DFT results

## Hf5Ge3 on Ga2AsSb(001)
r2SCAN with HSE06 band edges results
remark: this method failed its lab check
φBn: 0.24 eV
φBp: 0.18 eV

## I-4 Ni3P(101) on P4bm Ba2TiSi2O8(100)
r2SCAN+rVV10 with HSE06 band edges results
remark: this method failed a lab check: a barrier's change between two metals on one substrate
φBn: 1.64 eV
φBp: 4.22 eV

## BaAg5 (0001) [P6/mmm] contact to B (10-11) [R-3m]
r2SCAN+rVV10 with HSE06 band edges results
remark: this method failed a lab check: a barrier's change between two metals on one substrate
φBn: 1.71 eV
φBp: 0.35 eV

## a-Al0.7Si0.3O1.2N0.3/ML WSe2 heterojunction
r2SCAN with hybrid band edges results
remark: a learned potential made the glass; this method failed its lab check
electron barrier height: 1.328 eV
hole barrier height: 3.376 eV

## Pm-3m Pd3Sn(110) on C2 BaTi2O5(10-1)
r2SCAN+rVV10 with HSE06 band edges results
remark: this method failed a lab check: a barrier's change between two metals on one substrate
φBn: 1.37 eV
φBp: 2.20 eV

## a-Sn0.6Al0.4O1.8/4H-SiC heterojunction
r2SCAN with hybrid band edges results
remark: a learned potential made the glass; this method failed a lab check: barrier for electrons
electron barrier height: -1.695 eV

## Ta2C (01-11) [P-3m1] contact to NdScO3 (100) [Pnma]
r2SCAN+rVV10 with HSE06 band edges results
remark: this method failed a lab check: a barrier's change between two metals on one substrate; 4f levels left out
φBn: 1.72 eV
φBp: 4.40 eV

## Al (111)/Zr-terminated SrZrO3 (101)
r2SCAN+rVV10 with HSE06 band edges results
φBn: 1.37 eV